Computed values

Ni2Cu4Al in #160, (0001) in-plane biaxial strain of -2.4%; HSE03; net magnetic moment μ 0.18 Bohr magnetons per atom